Calculated properties

At the r²SCAN level, a Zn atom (bonded to 4 O; to 5 O without the defect; 2.44 Å from the defect) at an O vacancy (charge +2; the missing O was bonded to 4 Zn; nearest metals Zn at 1.9 Å, Zn at 2.0 Å, Zn at 2.3 Å, Zn at 2.4 Å and Ga at 2.9 Å) in a-GaZnO (Ga:Zn = 1:5) (remark: not checked against measurements; a learned potential made the glass; without the cell's charged background, about 0.2 eV higher per unit of positive charge; with the core hole its sign may differ) shows an initial-state contribution to the Zn 1s binding energy shift from the average over Zn atoms in the defect-free film of 0.09 eV and an initial-state chemical shift of the Zn 1s XPS binding energy from the same atom's defect-free value of 0.21 eV.

According to r²SCAN, a Zn atom (bonded to 4 O; to 5 O without the defect; 2.42 Å from the defect) at an O vacancy (charge 0; the missing O was bonded to 3 In and 2 Zn; nearest metals Zn at 1.6 Å, In at 1.9 Å, In at 2.4 Å, Zn at 2.4 Å and In at 2.7 Å) in a-InZnO (In:Zn = 1:2) (remark: not checked against measurements; a learned potential made the glass; includes a lasting rearrangement of the glass; with the core hole its sign may differ) has an initial-state contribution to the Zn 1s binding energy shift from the average over Zn atoms in the defect-free film of 0.15 eV and an initial-state chemical shift of the Zn 1s XPS binding energy from the same atom's defect-free value of 0.17 eV.

According to r²SCAN, a Zn atom (bonded to 5 O; to 4 O without the defect; 3.31 Å from the defect) at interstitial H (charge -1; as a hydroxyl; nearest metals Zn at 2.5 Å, Zn at 2.6 Å, Zn at 2.6 Å, Zn at 2.7 Å and In at 2.7 Å) in amorphous In-Zn oxide (In:Zn = 1:5) (remark: not checked against measurements; a learned potential made the glass; it may ionize in a larger cell; metals trap two of the electrons, and in HSE06 such forms are almost never as stable as charge +1; includes a lasting rearrangement of the glass; without the cell's charged background, about 0.2 eV higher per unit of positive charge; with the core hole its sign may differ) has an initial-state contribution to the Zn 1s binding energy shift from the average over Zn atoms in the defect-free film of -0.63 eV and an initial-state chemical shift of the Zn 1s XPS binding energy from the same atom's defect-free value of -0.76 eV.

At the r²SCAN level, a Zn atom (bonded to 4 O; 2.92 Å from the defect) at an O vacancy holding two H (charge 0; as two H on metals; the missing O was bonded to 2 Ga and 1 Zn; nearest metals Ga at 1.8 Å, Zn at 2.0 Å, Zn at 3.0 Å, Zn at 3.1 Å and Ga at 3.2 Å) in amorphous Ga-Zn oxide (Ga:Zn = 1:1) (remark: not checked against measurements; a learned potential made the glass; includes a lasting rearrangement of the glass; with the core hole its sign may differ) shows an initial-state contribution to the Zn 1s binding energy shift from the average over Zn atoms in the defect-free film of -0.41 eV and an initial-state chemical shift of the Zn 1s XPS binding energy from the same atom's defect-free value of -0.06 eV.

At the r²SCAN level, a Zn atom (bonded to 4 O; to 5 O without the defect; 2.27 Å from the defect) at an O vacancy holding one H (charge +1; as H on metal; the missing O was bonded to 1 Ga and 3 Zn; nearest metals Zn at 1.7 Å, Zn at 2.3 Å, Zn at 2.5 Å, Zn at 2.6 Å and Ga at 3.3 Å) in a-GaZnO (Ga:Zn = 1:2) (remark: not checked against measurements; a learned potential made the glass; includes a lasting rearrangement of the glass; without the cell's charged background, about 0.2 eV higher per unit of positive charge; with the core hole its sign may differ) shows an initial-state contribution to the Zn 1s binding energy shift from the average over Zn atoms in the defect-free film of -0.10 eV and an initial-state chemical shift of the Zn 1s XPS binding energy from the same atom's defect-free value of 0.06 eV.

At the r²SCAN level, a Zn atom (bonded to 4 O; 2.41 Å from the defect) at an O vacancy (charge +2; the missing O was bonded to 1 In and 3 Zn; nearest metals Zn at 2.2 Å, Zn at 2.4 Å, Zn at 2.4 Å, In at 2.6 Å and Zn at 3.1 Å) in a-InZnO (In:Zn = 1:3) (remark: not checked against measurements; a learned potential made the glass; without the cell's charged background, about 0.2 eV higher per unit of positive charge; with the core hole its sign may differ) shows an initial-state contribution to the Zn 1s binding energy shift from the average over Zn atoms in the defect-free film of 0.67 eV and an initial-state chemical shift of the Zn 1s XPS binding energy from the same atom's defect-free value of 0.67 eV.

According to r²SCAN, a Zn atom (bonded to 4 O and 1 H; to 4 O without the defect; 1.86 Å from the defect) at an O vacancy holding one H (charge -1; as H on metal; the missing O was bonded to 2 In and 2 Zn; nearest metals In at 1.4 Å, In at 2.3 Å, Zn at 2.4 Å, Zn at 3.1 Å and Zn at 3.1 Å) in amorphous multicomponent oxide with In, Ga and Zn cations in a mole ratio of 2:1:3 (remark: not checked against measurements; a learned potential made the glass; it may ionize in a larger cell; metals trap two of the electrons, and in HSE06 such forms are almost never as stable as charge +1; without the cell's charged background, about 0.2 eV higher per unit of positive charge; with the core hole its sign may differ) has an initial-state contribution to the Zn 1s binding energy shift from the average over Zn atoms in the defect-free film of 0.09 eV and an initial-state chemical shift of the Zn 1s XPS binding energy from the same atom's defect-free value of 0.17 eV.

At the r²SCAN level, a Zn atom (bonded to 4 O and 1 H; to 4 O without the defect; 2.07 Å from the defect) at an O vacancy holding one H (charge -1; as H on metal; the missing O was bonded to 4 Zn; nearest metals Zn at 1.8 Å, Zn at 1.9 Å, Zn at 2.1 Å, Zn at 2.1 Å and Ga at 3.5 Å) in amorphous multicomponent oxide with In, Ga and Zn cations in a mole ratio of 5:1:6 (remark: not checked against measurements; a learned potential made the glass; it may ionize in a larger cell; metals trap two of the electrons, and in HSE06 such forms are almost never as stable as charge +1; without the cell's charged background, about 0.2 eV higher per unit of positive charge; with the core hole its sign may differ) shows an initial-state contribution to the Zn 1s binding energy shift from the average over Zn atoms in the defect-free film of 0.51 eV and an initial-state chemical shift of the Zn 1s XPS binding energy from the same atom's defect-free value of 0.08 eV.